| Compound | Symmetry | System | Method | Remark | Result |
|---|---|---|---|---|---|
| C8H19AlCl2N2 | P2_1, monoclinic | - | vdW-DF3-opt2 | doubtful | hole eff. mass (directional harmonic avg.) 6.147 m₀ |
| Sc2SbSe | R-3m | - | PBEsol | - | density of states within about 0.2 eV of the Fermi energy 0.478 states/eV per atom; ⟨vF⟩ 4.906 10⁵ m/s; isotropic shear modulus μ (Hill approximation) 46.18 GPa; Hill Young's modulus EH 116.1 GPa; c11 133.7 GPa; c12 39.33 GPa |
| C6H4INO | P2_1, monoclinic | - | PBEsol+D3(BJ) | - | calculated bandgap energy 0.47 eV |
| GaSiO3 | P-31m | +0.75% shear strain between [1-100] and [0001] | HSE06 | - | calculated bandgap energy 5.41 eV |